[Boltzmann equation in r2SCAN, with Si's mass set to 72.6] BeSiN2 (P-4m2), temperature: 300, mass of: Si, mass: 72.6: wave-like tunneling fraction of the lattice thermal conductivity at 300 K from the Boltzmann transport equation in r2SCAN with the mass of one element altered = 0.03 %, 4-phonon to total scattering rate ratio τ_4ph⁻¹/τ_tot⁻¹ for heat-carrying modes with one element's mass rescaled (phonon BTE, r2SCAN, 300 K) = 1.4 %, mean free path above which phonons carry half of the heat at 300 K (Boltzmann transport equation, r²SCAN, altered mass for one element) = 201.7 nm, κ_ph,a (300 K, r2SCAN BTE, modified mass for one atomic species) = 228.14 W/m·K, b-axis lattice thermal conductivity at 300 K (BTE, r2SCAN) with the atomic mass of one element changed = 228.14 W/m·K, c-axis lattice thermal conductivity at 300 K from the Boltzmann transport equation in r2SCAN with the atomic mass of one element altered = 103.11 W/m·K
[Boltzmann equation in r2SCAN, with Ba's mass set to 226] BaSrGe (barium strontium germanide) (#62), temperature: 300, mass of: Ba, mass: 226.0: wave-like tunneling fraction of the lattice thermal conductivity at 300 K from the Boltzmann transport equation in r2SCAN with the mass of one element altered = 12.02 %, 4-phonon to total scattering rate ratio τ_4ph⁻¹/τ_tot⁻¹ for heat-carrying modes with one element's mass rescaled (phonon BTE, r2SCAN, 300 K) = 13.9 %, mean free path above which phonons carry half of the heat at 300 K (Boltzmann transport equation, r²SCAN, altered mass for one element) = 12.7 nm, κ_ph,a (300 K, r2SCAN BTE, modified mass for one atomic species) = 0.75 W/m·K, b-axis lattice thermal conductivity at 300 K (BTE, r2SCAN) with the atomic mass of one element changed = 0.96 W/m·K, c-axis lattice thermal conductivity at 300 K from the Boltzmann transport equation in r2SCAN with the atomic mass of one element altered = 0.91 W/m·K
[Boltzmann equation in r2SCAN+rVV10, with Ag's mass set to 197] AgCd2GaTe4 (I-42m), temperature: 300, mass of: Ag, mass: 197.0: wave-like tunneling fraction of the lattice thermal conductivity at 300 K from the Boltzmann transport equation in r2SCAN with the mass of one element altered = 4.49 %, 4-phonon to total scattering rate ratio τ_4ph⁻¹/τ_tot⁻¹ for heat-carrying modes with one element's mass rescaled (phonon BTE, r2SCAN, 300 K) = 28.0 %, mean free path above which phonons carry half of the heat at 300 K (Boltzmann transport equation, r²SCAN, altered mass for one element) = 85.4 nm, κ_ph,a (300 K, r2SCAN BTE, modified mass for one atomic species) = 1.66 W/m·K, b-axis lattice thermal conductivity at 300 K (BTE, r2SCAN) with the atomic mass of one element changed = 1.66 W/m·K, c-axis lattice thermal conductivity at 300 K from the Boltzmann transport equation in r2SCAN with the atomic mass of one element altered = 1.64 W/m·K
[Boltzmann equation in r2SCAN+rVV10, with Bi's mass set to 121.8] KNaGa2Bi2Sb6 (#31), temperature: 300, mass of: Bi, mass: 121.8: wave-like tunneling fraction of the lattice thermal conductivity at 300 K from the Boltzmann transport equation in r2SCAN with the mass of one element altered = 10.73 %, 4-phonon to total scattering rate ratio τ_4ph⁻¹/τ_tot⁻¹ for heat-carrying modes with one element's mass rescaled (phonon BTE, r2SCAN, 300 K) = 16.7 %, mean free path above which phonons carry half of the heat at 300 K (Boltzmann transport equation, r²SCAN, altered mass for one element) = 11.9 nm, κ_ph,a (300 K, r2SCAN BTE, modified mass for one atomic species) = 1.78 W/m·K, b-axis lattice thermal conductivity at 300 K (BTE, r2SCAN) with the atomic mass of one element changed = 0.48 W/m·K, c-axis lattice thermal conductivity at 300 K from the Boltzmann transport equation in r2SCAN with the atomic mass of one element altered = 0.44 W/m·K
[Boltzmann equation in r2SCAN+rVV10, with Se's mass set to 32.1] Hg2CdZnSe4 (mercury cadmium zinc selenide) (#111), temperature: 300, mass of: Se, mass: 32.1: wave-like tunneling fraction of the lattice thermal conductivity at 300 K from the Boltzmann transport equation in r2SCAN with the mass of one element altered = 14.34 %, 4-phonon to total scattering rate ratio τ_4ph⁻¹/τ_tot⁻¹ for heat-carrying modes with one element's mass rescaled (phonon BTE, r2SCAN, 300 K) = 41.2 %, mean free path above which phonons carry half of the heat at 300 K (Boltzmann transport equation, r²SCAN, altered mass for one element) = 5.8 nm, κ_ph,a (300 K, r2SCAN BTE, modified mass for one atomic species) = 0.93 W/m·K, b-axis lattice thermal conductivity at 300 K (BTE, r2SCAN) with the atomic mass of one element changed = 0.93 W/m·K, c-axis lattice thermal conductivity at 300 K from the Boltzmann transport equation in r2SCAN with the atomic mass of one element altered = 0.57 W/m·K
[Boltzmann equation in r2SCAN+rVV10, with Ir's mass set to 58.9] IrAsS (#29), temperature: 300, mass of: Ir, mass: 58.9: wave-like tunneling fraction of the lattice thermal conductivity at 300 K from the Boltzmann transport equation in r2SCAN with the mass of one element altered = 0.22 %, 4-phonon to total scattering rate ratio τ_4ph⁻¹/τ_tot⁻¹ for heat-carrying modes with one element's mass rescaled (phonon BTE, r2SCAN, 300 K) = 2.2 %, mean free path above which phonons carry half of the heat at 300 K (Boltzmann transport equation, r²SCAN, altered mass for one element) = 155.5 nm, κ_ph,a (300 K, r2SCAN BTE, modified mass for one atomic species) = 42.24 W/m·K, b-axis lattice thermal conductivity at 300 K (BTE, r2SCAN) with the atomic mass of one element changed = 40.18 W/m·K, c-axis lattice thermal conductivity at 300 K from the Boltzmann transport equation in r2SCAN with the atomic mass of one element altered = 47.03 W/m·K
[Boltzmann equation in r2SCAN, with Si's mass set to 72.6] zinc-blende Ge0.5Si0.5, temperature: 300, mass of: Si, mass: 72.6: wave-like tunneling fraction of the lattice thermal conductivity at 300 K from the Boltzmann transport equation in r2SCAN with the mass of one element altered = 0.49 %, 4-phonon to total scattering rate ratio τ_4ph⁻¹/τ_tot⁻¹ for heat-carrying modes with one element's mass rescaled (phonon BTE, r2SCAN, 300 K) = 7.4 %, mean free path above which phonons carry half of the heat at 300 K (Boltzmann transport equation, r²SCAN, altered mass for one element) = 305.1 nm, κ_ph,a (300 K, r2SCAN BTE, modified mass for one atomic species) = 79.64 W/m·K, b-axis lattice thermal conductivity at 300 K (BTE, r2SCAN) with the atomic mass of one element changed = 79.64 W/m·K, c-axis lattice thermal conductivity at 300 K from the Boltzmann transport equation in r2SCAN with the atomic mass of one element altered = 79.64 W/m·K
[Boltzmann equation in r2SCAN+rVV10, with Cs's mass set to 39] Cs2Cd3Te4 (cesium cadmium telluride) (#72), temperature: 300, mass of: Cs, mass: 39.0: wave-like tunneling fraction of the lattice thermal conductivity at 300 K from the Boltzmann transport equation in r2SCAN with the mass of one element altered = 17.00 %, 4-phonon to total scattering rate ratio τ_4ph⁻¹/τ_tot⁻¹ for heat-carrying modes with one element's mass rescaled (phonon BTE, r2SCAN, 300 K) = 11.0 %, mean free path above which phonons carry half of the heat at 300 K (Boltzmann transport equation, r²SCAN, altered mass for one element) = 17.3 nm, κ_ph,a (300 K, r2SCAN BTE, modified mass for one atomic species) = 0.66 W/m·K, b-axis lattice thermal conductivity at 300 K (BTE, r2SCAN) with the atomic mass of one element changed = 0.72 W/m·K, c-axis lattice thermal conductivity at 300 K from the Boltzmann transport equation in r2SCAN with the atomic mass of one element altered = 0.48 W/m·K
[Boltzmann equation in r2SCAN+rVV10, with Au's mass set to 63.5] AuInO2 (R-3m), temperature: 300, mass of: Au, mass: 63.5: wave-like tunneling fraction of the lattice thermal conductivity at 300 K from the Boltzmann transport equation in r2SCAN with the mass of one element altered = 0.37 %, 4-phonon to total scattering rate ratio τ_4ph⁻¹/τ_tot⁻¹ for heat-carrying modes with one element's mass rescaled (phonon BTE, r2SCAN, 300 K) = 13.6 %, mean free path above which phonons carry half of the heat at 300 K (Boltzmann transport equation, r²SCAN, altered mass for one element) = 110.8 nm, κ_ph,a (300 K, r2SCAN BTE, modified mass for one atomic species) = 22.10 W/m·K, b-axis lattice thermal conductivity at 300 K (BTE, r2SCAN) with the atomic mass of one element changed = 22.10 W/m·K, c-axis lattice thermal conductivity at 300 K from the Boltzmann transport equation in r2SCAN with the atomic mass of one element altered = 37.15 W/m·K
[Boltzmann equation in r2SCAN+rVV10, with Zn's mass set to 9] ZnSiS3 (#20), temperature: 300, mass of: Zn, mass: 9.0: wave-like tunneling fraction of the lattice thermal conductivity at 300 K from the Boltzmann transport equation in r2SCAN with the mass of one element altered = 0.67 %, 4-phonon to total scattering rate ratio τ_4ph⁻¹/τ_tot⁻¹ for heat-carrying modes with one element's mass rescaled (phonon BTE, r2SCAN, 300 K) = 6.4 %, mean free path above which phonons carry half of the heat at 300 K (Boltzmann transport equation, r²SCAN, altered mass for one element) = 101.9 nm, κ_ph,a (300 K, r2SCAN BTE, modified mass for one atomic species) = 18.16 W/m·K, b-axis lattice thermal conductivity at 300 K (BTE, r2SCAN) with the atomic mass of one element changed = 9.62 W/m·K, c-axis lattice thermal conductivity at 300 K from the Boltzmann transport equation in r2SCAN with the atomic mass of one element altered = 18.92 W/m·K
[Boltzmann equation in r2SCAN, with Ga's mass set to 27] CuAu-ordered Ga0.5Al0.5N (#115), temperature: 300, mass of: Ga, mass: 27.0: wave-like tunneling fraction of the lattice thermal conductivity at 300 K from the Boltzmann transport equation in r2SCAN with the mass of one element altered = 0.00 %, 4-phonon to total scattering rate ratio τ_4ph⁻¹/τ_tot⁻¹ for heat-carrying modes with one element's mass rescaled (phonon BTE, r2SCAN, 300 K) = 2.0 %, mean free path above which phonons carry half of the heat at 300 K (Boltzmann transport equation, r²SCAN, altered mass for one element) = 182.4 nm, κ_ph,a (300 K, r2SCAN BTE, modified mass for one atomic species) = 239.83 W/m·K, b-axis lattice thermal conductivity at 300 K (BTE, r2SCAN) with the atomic mass of one element changed = 239.83 W/m·K, c-axis lattice thermal conductivity at 300 K from the Boltzmann transport equation in r2SCAN with the atomic mass of one element altered = 230.04 W/m·K
[Boltzmann equation in r2SCAN+rVV10, with Cs's mass set to 300] CsBaP (cesium barium phosphide) (#62), temperature: 300, mass of: Cs, mass: 300.0: wave-like tunneling fraction of the lattice thermal conductivity at 300 K from the Boltzmann transport equation in r2SCAN with the mass of one element altered = 5.77 %, 4-phonon to total scattering rate ratio τ_4ph⁻¹/τ_tot⁻¹ for heat-carrying modes with one element's mass rescaled (phonon BTE, r2SCAN, 300 K) = 14.8 %, mean free path above which phonons carry half of the heat at 300 K (Boltzmann transport equation, r²SCAN, altered mass for one element) = 44.8 nm, κ_ph,a (300 K, r2SCAN BTE, modified mass for one atomic species) = 0.96 W/m·K, b-axis lattice thermal conductivity at 300 K (BTE, r2SCAN) with the atomic mass of one element changed = 1.36 W/m·K, c-axis lattice thermal conductivity at 300 K from the Boltzmann transport equation in r2SCAN with the atomic mass of one element altered = 1.19 W/m·K